[DFT (r2SCAN)] rhodium monosilicide (RhSi) (Pnma): mean Bader charge of Rh = -0.81 e, mean Bader charge of Si = 0.81 e